Calculated properties

Mg4SnN4 [P-43m, #215] by DFT-PBE => electron band mass 0.11 m_e